Q: What does HSE06 ΔSCF on r2SCAN+rVV10 geometries give for an N atom (bonded to 2 C and Si; one of 2 alike) of intact adsorbed SiH(NMe2)3 on amorphous Al2O3 with 7.2 OH per nm² (coverage 0.90 per nm²) (remark: not checked against measurements; one small patch, and a learned potential made the glass; the surface is metastable, as it has a lower form)?
A: The ΔBE(N 1s) vs. N bonded to 2 C and Si in SiH(NMe2)3(g) is 0.67 eV.

Task: estimate the PBEsol ΔSCF on r2SCAN+rVV10 geometries result for an N atom (in C10H24MoN3; bonded to 2 C and Mo) of the adsorbed product of the step N-H* + Mo(NtBu)2(NMe2)2 → N-Mo(NtBu)2(NMe2)* + HNMe2 on Si$_{3}$N$_{4}$(0001) (β phase, NH$_{2}$: 6.0 nm⁻², NH: 6.0 nm⁻²) (coverage 0.67 per nm²) (remark: not checked against measurements; the product may have lower forms).
Answer: core-level N 1s binding-energy shift (relative to N bonded to 2 C and Mo in gaseous Mo(NtBu)2(NMe2)2) -0.78 eV